| Crystal | Symmetry | Functional | Remark | Result |
|---|---|---|---|---|
| monoclinic Ca6S5Se | C2/m | r2SCAN meta-GGA | doubtful | CBM effective mass 0.42 mₑ |
| ZrNiSi | P-62m | optB86b-vdW | - | formation energy -0.9 eV atom⁻¹ |
| tetragonal InGa2 | I4/mmm | HSEsol | - | computed electronic band gap 0.0 eV |
| Au3Ag | Fmmm | HSE06 hybrid DFT | - | density of states within about 0.4 eV of the Fermi energy 0.247 states/eV per atom |